Simulation summary

Q: What does r²SCAN+U give for AlCu₁₆La₁₅O₄₈ (space group R3)?
A: The density ρ is 7.05 g/cm3 and the energy relative to competing phases is 56 meV per atom.